Computed values

Task: estimate the PBEsol result for the point defect Zn_In in ordered In0.25Ga0.75As (space group Amm2, no. 38) (substitution level 1/4) (remark: doubtful: it includes the strain energy of another functional's geometry).
Answer: energy of substitution 0.33 eV

Task: estimate the revPBE result for the point defect Ga_Cd (site 2 of 2) in Mg2CdZnO4 (space group Cm, no. 8) (substitution level 1/4) (remark: doubtful: it includes the strain energy of another functional's geometry).
Answer: energy of substitution -0.48 eV

Task: estimate the PBEsol result for S substituting for N in Al6C3N2 (space group R-3m) (1 in 6) (remark: doubtful: it includes the strain energy of another functional's geometry).
Answer: energy of substitution 1.58 eV

Q: What does PBE give for the point defect As_Se (site 6 of 6) in HfZrSnSe6 (space group P3m1, no. 156) (substitution level 1/24) (remark: doubtful: it includes the strain energy of another functional's geometry)?
A: The energy of substitution is 2.08 eV.